Computed values

formula & symmetry & theory & min. optical phonon freq. at Γ (imag. as negative) [cm-1] \\
\hline
Al$_{2}$PAs & Pmn2$_{1}$, #31 & PET-OMat-S (machine-learned potential) & 86.57 \\